Calculated properties

At the r2SCAN+rVV10 level, the etch step (*Ge)2GeF2 + HF(g) + HF(g) → (*Ge)GeF3 + *GeH + HF(g) (HF breaking the Ge-Ge back bond, with a second HF as the proton's relay; once the site has reacted with 1 HF) on hydrogen-passivated Ge(100)-2×1 surface with one hydrogen atom on each dimer atom (1.28 nm² slab model) shows a Ge-F distance at the transition state (a bond that the reaction forms) of 2.93 Å, a F-H distance at the transition state (a bond that the reaction forms) of 1.47 Å, a Ge-H distance at the transition state (a bond that the reaction forms) of 1.82 Å, a F-H distance at the TS (shorter of the two bonds cleaved) of 0.97 angstrom, a F-H bond length at the saddle point, longer of two broken bonds of 1.57 angstrom and a scissile Ge–Ge bond length in the transition-state geometry of 2.94 angstrom.